* Br1 Sb1 Te1 (P3m1): LDA calculated E_gap 0.51 eV
* As1 Hf1 Mg1 P1 (P2/m): HSE06 calculated E_gap 0.00 eV
* zinc blende copper(II) oxide: HSE06 calculated E_gap 0.00 eV
* Ag1 O1 Te1 (P1), -3% (001) biaxial strain: LDA (remark: doubtful: the gap is so narrow that the bands may be crossed or inverted) calculated E_gap 0.05 eV
* Cu3 Pt1 (Cmmm): LDA calculated E_gap 0.00 eV [experiment: Cu3 Pt1 (disordered fcc (A1), Fm-3m): band gap 0 eV (metallic, no gap)]
* TaRu5Si4 (P4/mmm), at 8 GPa: HSE06 calculated E_gap 0.00 eV
* C3 Nb2 Si3 W4 (P3m1): HSE06 calculated E_gap 0.00 eV
* BaSbAs (Amm2), at 3 GPa: rMS-RPBEl calculated E_gap 0.00 eV
* β-hafnium molybdate, -1.5% axial strain in the [100] direction: HSE06 calculated E_gap 4.45 eV
* LuPd2Ga2 (I4/mmm), on the lattice of LuPd2Si2: WC calculated E_gap 0.00 eV
* 3R-WS2 (R3m), +2.4% biaxial strain in the (0001) plane: LDA calculated E_gap 0.67 eV [experiment: unstrained WS2 (3R, R3m): optical gap 2.07 eV]
* Ba2 H2 Se1 (I4/mmm), +0.5% (100) biaxial strain: PBEsol calculated E_gap 1.98 eV
* Cd1 F6 Na1 Rb1 (P312), +3% shear, axes [11-20] and [0001]: HSE06 (remark: doubtful: the cell isn't fully relaxed) calculated E_gap 0.00 eV
* Mg2AgGaS4 (I-42m): HLE16 calculated E_gap 3.47 eV
* Cu1 In1 O8 W2 (C2/c): r²SCAN calculated E_gap 0.82 eV
* In1 La1 Li2 O4 (P-3m1): r²SCAN calculated E_gap 2.14 eV